Calculated properties

HSE06 predicts that AlGaAgLiO$_{4}$ [Pc] has a calculated band gap of 2.93 eV. HSEsol gives SrPbSe2 [Fd-3m] a calculated band gap of 2.48 eV. r2SCAN gives KW2N3 [P-6m2] a calculated band gap of 0.00 eV. DD-r²SCANH with spin-orbit coupling predicts that HgCd4S5 [R3m] has a calculated band gap of 1.84 eV. HSE06 gives CuSrN [Pnma] a calculated band gap of 1.15 eV. r²SCAN+rVV10 predicts that CuLuS$_{2}$ [C2/m] has a calculated band gap of 1.37 eV. G0W0 with spin-orbit coupling predicts that MgHfN2 [I41/amd] has a calculated band gap of 1.86 eV. r2SCAN predicts that NaHf$_{3}$Zr$_{6}$Al$_{6}$C$_{12}$Bi$_{2}$ [R$\bar{3}$m] has a calculated band gap of 0.00 eV.